Calculated properties

GGA-PBEsol gives FeTi₂S₂Se₂ [C2/m] a mean atomic volume of 16 Å3/atom. rev-vdW-DF2 predicts that ordered Cd₀.₅Zn₀.₅Te [P3m1] has a mean atomic volume of 33 Å3/atom. PBE+D3(BJ) predicts that BiTeCl [P6₃mc] (+2% biaxial strain in the (0001) plane) has a mean atomic volume of 33 Å3/atom. GGA-PBEsol gives NiPdGe₂ [Pmn2₁] (-1.5% biaxial strain in the (001) plane) a mean atomic volume of 14 Å3/atom.